Computed values

Within r²SCAN with HSE06 band edges, H at the O position in o-HfO2 in Pca21 (site 4a at 0.23 0.96 0.75, in the growth that favours it most) (remark: further charges may be stable) is found to have a formation energy with the Fermi level at midgap of -0.41 eV.